half-Heusler titanium cobalt antimonide (100) surface, NSP calculation
functional: DFT-r2SCAN
γ_surf: 2.14 J m-2

orthorhombic iridium monosilicide, Cd in dilute solid solution
functional: DFT-r2SCAN
enthalpy of solution of Cd: 1.07 eV
cadmium solution energy E_sol at saturation: 1.07 eV
Cd-induced volume change per dopant atom: 6.9 Å3
E_bind(Cd–vac): -0.18 eV

YSc₃O₆ (yttrium scandium oxide) (No. 11)
functional: SCAN
formation energy per atom: -3.86 eV atom⁻¹

Mg₂CdZnSe₄ (magnesium cadmium zinc selenide) (No. 121)
functional: DFT-HSE06
V/N: 26.1 A^3/atom

intermetallic K₂Pd₂Sn (No. 164)
functional: DFT-r2SCAN
K_0: 15 GPa

fergusonite yttrium tantalate (010) surface (No. 15)
functional: band alignment (HSE06, as a correction to r2SCAN)
CBO with respect to cubic SiC (HSE06): 1.44 eV
HSE06 valence band offset (hole barrier) from cubic SiC: 2.04 eV
lowest carrier injection barrier from cubic-phase SiC calculated with HSE06 for the lowest-energy facet: 1.44 eV

intermetallic ZrNbCu (001) surface (No. 129), slab: large
functional: RPBE
RPBE adsorption energy of H: -0.43 eV
RPBE adsorption energy of OH: -0.668 eV
H adsorption energy minus OH adsorption energy (RPBE): 0.23 eV

TiRuAs (titanium ruthenium arsenide) (No. 46), (110) facet
functional: RPBE
remark: on (110), next to Ru and Ti, at a higher saddle than the lowest, with the bond at 1.23 Å
E_TS for H₂ dissociation in RPBE: 0.08 eV

Hg2Cd2ZnTe5 (I-4m2)
functional: DFT-HSE06
computed smallest valence-to-conduction band separation at the same k-point: 0.88 eV
computed band gap in the presence of spin-orbit coupling: 0.58 eV

ZnGaAlO4 (Imma), neutral O vacancy
functional: DFT-HSE06
net moment change per monovacancy (ΔM_vac): 0.00 Bohr magnetons

β-lithium aluminide (331) surface (No. 227)
functional: DFT-r2SCAN
γ_surf: 0.79 J m-2

CaTi₂N₃ (calcium titanium nitride) (No. 164), (10-12) facet
functional: DFT-r2SCAN
γ_surf: 1.03 J m-2

intermetallic Ca₃Pd₆Ga₂ (No. 229)
functional: DFT-r2SCAN
modulus of rigidity: 38 GPa
E: 100 GPa

B20 nickel monosilicide (No. 198), Pb in dilute solid solution
functional: DFT-r2SCAN
enthalpy of solution of Pb: 2.97 eV
lead solution energy E_sol at saturation: 2.97 eV
Pb-induced volume change per dopant atom: 14.8 Å3

Y₃ZrO₆ (yttrium zirconium oxide) (No. 148), (0001) facet
functional: HSE06, as a correction to r2SCAN+rVV10
remark: about 0.4 eV less on a face of like energy; the crystal distorts in a learned potential
IP (HSE06, most stable facet): 3.33 eV
electron affinity (EA) from the HSE06 hybrid functional: 2.90 eV

intermetallic Hf₂Mn₃Ir (11-26) surface (No. 166)
functional: DFT-r2SCAN
γ_surf: 2.33 J m-2

HoCo₂Si₂ (holmium cobalt silicide) (No. 139)
functional: DFT-r2SCAN
degree of elongation of the equilibrium particle shape: 1
flatness of the equilibrium crystal habit: 1.275
Wulff area ratio A_{hkl}/A_total for the dominant form: 36 %
surface energy weighted by Wulff facet area fractions: 2.10 J m-2
formation energy of a 5-nanometer particle: -0.540 eV atom⁻¹
equilibrium morphology sphericity: 0.95

Cu2ZnSiS4 (Pmn21)
functional: DFT-r2SCAN
modulus of rigidity: 38 GPa
E: 101 GPa

Nb₄₈FeSi₁₅ (niobium iron silicide) (No. 1)
functional: DFT-r2SCAN
remark: the magnetic order is undecided
maximum magnetic moment on an individual atom: 1.94 Bohr magnetons
μ_0M_s: 0.00 T
abs((N_↑ − N_↓)/(N_↑ + N_↓)) at E_F: 0.00 %
FM stabilisation energy against the most favourable competing order: -2 meV per magnetic atom

intermetallic PdCd₄ (211) surface (No. 229)
functional: DFT-r2SCAN
γ_surf: 0.80 J m-2

K₂BeSnTe₄ (potassium beryllium tin telluride) (No. 121), (211) facet
functional: r2SCAN+rVV10
γ_surf: 0.39 J m-2

AuAl₇W₁₂O₄₈ (gold aluminum tungsten oxide) (No. 1)
functional: DFT-r2SCAN
remark: the magnetic order is undecided
magnetization M: 0.03 μ_B/atom

intermetallic NiRh₃ (110) surface (No. 139)
functional: DFT-r2SCAN
γ_surf: 2.47 J m-2

intermetallic TaPd₉Sn₂ (No. 123)
functional: DFT-r2SCAN
modulus of rigidity: 71 GPa
E: 188 GPa